{"formula": "AgNaIn2Te4", "sg": "I-42m, #121", "xc": "DFT (LDA)", "remark": "doubtful: it includes the strain energy of another functional's geometry", "formation energy from the elements [eV/atom]": -0.31}
{"formula": "Nb8Co2PdSb4", "sg": "I-42m, #121", "xc": "DFT-PBE", "formation energy from the elements [eV/atom]": -0.29}
{"formula": "La3TiAl2O9", "sg": "P-3m1, #164", "xc": "rMS-RPBEl", "remark": "doubtful: it includes the strain energy of another functional's geometry", "formation energy from the elements [eV/atom]": -3.11}
{"formula": "TaS2", "sg": "Fmm2, #42", "case": "relaxed from Cmm2", "xc": "rVV10", "formation energy from the elements [eV/atom]": -1.14, "experiment": "TaS2 (phase not stated): formation enthalpy = -354 kJ/mol (298.15 K)"}
{"formula": "In4GaAs3Bi2", "sg": "Imm2, #44", "xc": "MACE-MPA-0 (machine-learned potential)", "formation energy from the elements [eV/atom]": 0.01}
{"formula": "ordered Sr0.25Ca0.75Po", "sg": "Pm-3m, #221", "xc": "DFT (r2SCAN)", "formation energy from the elements [eV/atom]": -1.66}
{"formula": "MgAlB4", "sg": "P6/mmm, #191", "xc": "DFT (r2SCAN)", "formation energy from the elements [eV/atom]": -0.19}
{"formula": "ScHf3C2Te2", "sg": "P-6m2", "xc": "DFT-PBEsol", "formation energy from the elements [eV/atom]": -0.94}